Calculated properties

With DFT-LDA, we obtain for ordered Al<sub>0.5</sub>Ga<sub>0.5</sub>Sb [P-4m2] a maximum zone-centre vibrational frequency of the computational cell of 331.3 cm-1.